Formula	Space group	System	Method	Result	measured
Au1 Fr1 K1 Li1 Te2	P3m1, no. 156	-	r²SCAN	ρ 5.736 g/cm^3; average nearest-neighbor distance 3.104 Å; a-axis lattice constant 4.759 Å; lattice parameter c 10.64 Å; average distance from the Li site to its 3 nearest neighbors 2.748 Å	-
Mg2AgAlS4	Aem2	-	HSE	ρ 2.934 g/cm^3; average nearest-neighbor distance 2.332 Å; a-axis lattice constant 7.885 Å; unit-cell edge length b 7.881 Å; lattice parameter c 11.36 Å	-
Cd1 Cu4 O6 Sr1	Pmm2, no. 25	-	r²SCAN	ρ 6.041 g/cm^3; average nearest-neighbor distance 1.974 Å; a-axis lattice constant 3.968 Å; unit-cell edge length b 10.80 Å; lattice parameter c 3.531 Å; average distance from the Sr site to its 6 nearest neighbors 2.606 Å	-
α-GeSe	Pnma	at 2 GPa	r2SCAN+rVV10	ρ 5.643 g/cm^3; average nearest-neighbor distance 2.550 Å; min. NN distance for Ge 2.550 Å	GeSe (orthorhombic, Pnma) at ambient pressure: density 5.6 g/cm³ (298 K)
Ba2MnB2O6	C2/m	spins alternating (110) planes	r²SCAN	ρ 5.216 g/cm^3; average nearest-neighbor distance 1.705 Å	-
Mg4 S1 Se2 Te1	C2, no. 5	-	HSE	ρ 3.197 g/cm^3; average nearest-neighbor distance 2.542 Å; a-axis lattice constant 6.009 Å; unit-cell edge length b 17.94 Å; lattice parameter c 11.99 Å; conventional unit-cell parameter β 90.01 deg	-
ordered Cd0.5Zn0.5Te	P3m1, no. 156	-	GGA-PBEsol	ρ 5.784 g/cm^3; average nearest-neighbor distance 2.690 Å; a-axis lattice constant 4.424 Å; lattice parameter c 22.00 Å; average distance from the Te site to its 4 nearest neighbors 2.725 Å	-
Ga1 S1	Pnnm, no. 58	-	GGA-PBEsol	ρ 4.216 g/cm^3; average nearest-neighbor distance 2.326 Å; a-axis lattice constant 4.601 Å; unit-cell edge length b 9.582 Å; lattice parameter c 3.637 Å; average distance from the Ga site to its 4 nearest neighbors 2.371 Å	Ga1 S1 (P63/mmc): density 3.86 g/cm³ (298 K)
C1 Cr1 Nb1 Zr1	P-6m2, no. 187	-	r²SCAN	ρ 6.855 g/cm^3; average nearest-neighbor distance 2.329 Å; a-axis lattice constant 3.053 Å; lattice parameter c 14.89 Å; average distance from the Nb site to its 12 nearest neighbors 3.061 Å	-
Pd12 Sb1 Sn3	Fmm2, no. 42	-	GGA-PBEsol	ρ 11.59 g/cm^3; average nearest-neighbor distance 2.768 Å; a-axis lattice constant 9.189 Å; unit-cell edge length b 11.41 Å; lattice parameter c 9.591 Å; average distance from the Pd site to its 12 nearest neighbors 2.814 Å	-
Cd1 N2 V3	P63/mmc, no. 194	-	r²SCAN	ρ 7.123 g/cm^3; average nearest-neighbor distance 2.147 Å; a-axis lattice constant 2.901 Å; lattice parameter c 18.77 Å; average distance from the Cd site to its 12 nearest neighbors 2.922 Å	-
B2 NiMn	Pm-3m	+0.5% biaxial strain in the (001) plane	GGA-PBEsol	ρ 7.989 g/cm^3; average nearest-neighbor distance 2.485 Å; shortest Ni nearest-neighbour distance 2.485 Å; maximum first-shell bond length around nickel 2.485 Å; strain perpendicular to the (001) plane -1.026 %	-
Bi2 O6 Zn1	C2, no. 5	-	GGA-PBEsol	ρ 8.341 g/cm^3; average nearest-neighbor distance 2.006 Å; a-axis lattice constant 10.96 Å; unit-cell edge length b 4.003 Å; lattice parameter c 5.746 Å; conventional unit-cell parameter β 113.8 deg	-
Ba1 Ge2 O6 Pb1	Fm-3m, no. 225	-	r²SCAN	ρ 8.309 g/cm^3; average nearest-neighbor distance 2.102 Å; a-axis lattice constant 7.765 Å; average distance from the Ba site to its 12 nearest neighbors 2.745 Å	-
CdSe	P63/mmc	-	rev-vdW-DF2	ρ 5.713 g/cm^3; average nearest-neighbor distance 2.669 Å; a-axis lattice constant 4.623 Å; lattice parameter c 6.010 Å; average distance from the Cd site to its 4 nearest neighbors 2.753 Å	CdSe (cadmoselite, wurtzite type, P63mc): density 5.66 g/cm³ (X-ray density)
P2 Sn1	Pa-3, no. 205	-	r²SCAN	ρ 4.747 g/cm^3; average nearest-neighbor distance 2.317 Å; a-axis lattice constant 6.323 Å; average distance from the Sn site to its 6 nearest neighbors 2.691 Å	-
Al1 In2 N2 P1	Imm2, no. 44	-	r²SCAN	ρ 5.249 g/cm^3; average nearest-neighbor distance 2.060 Å; a-axis lattice constant 3.643 Å; unit-cell edge length b 10.51 Å; lattice parameter c 5.214 Å; average distance from the In site to its 3 nearest neighbors 2.200 Å	-
Pd1 Rh4 Sc5	P4/mmm, no. 123	-	r²SCAN	ρ 7.297 g/cm^3; average nearest-neighbor distance 2.789 Å; a-axis lattice constant 3.200 Å; lattice parameter c 16.51 Å; average distance from the Rh site to its 8 nearest neighbors 2.790 Å	-
Ba1 Cl6 Te1	C2, no. 5	-	GGA-PBEsol	ρ 3.283 g/cm^3; average nearest-neighbor distance 2.617 Å; a-axis lattice constant 8.178 Å; unit-cell edge length b 8.765 Å; lattice parameter c 7.547 Å; conventional unit-cell parameter β 116.7 deg	-
Bi2 Ca2 Cs1 Rb1	P4mm, no. 99	-	GGA-PBEsol	ρ 4.634 g/cm^3; average nearest-neighbor distance 3.420 Å; a-axis lattice constant 5.432 Å; lattice parameter c 8.701 Å; average distance from the Ca site to its 4 nearest neighbors 3.208 Å	-
Ni9ZnAs2	P4/mmm	-	r²SCAN	ρ 9.279 g/cm^3; average nearest-neighbor distance 2.461 Å; a-axis lattice constant 3.541 Å; lattice parameter c 10.61 Å; average distance from the As site to its 12 nearest neighbors 2.501 Å	-
Pb2SnZn2Se5	I4mm	-	r²SCAN	ρ 6.852 g/cm^3; average nearest-neighbor distance 2.639 Å; a-axis lattice constant 4.207 Å; lattice parameter c 28.99 Å; average distance from the Zn site to its 6 nearest neighbors 2.852 Å	-
Cu1 O4 Sn1 Zn2	P2/m, no. 10	-	r²SCAN	ρ 6.054 g/cm^3; average nearest-neighbor distance 1.949 Å; a-axis lattice constant 5.482 Å; unit-cell edge length b 3.178 Å; lattice parameter c 6.191 Å; conventional unit-cell parameter β 106.5 deg	-
In2Ge2S7	C2/m	-	GGA-PBEsol	ρ 3.798 g/cm^3; average nearest-neighbor distance 2.274 Å; lattice parameter c 6.082 Å; first-shell ⟨d⟩ at the S site 2.223 Å	-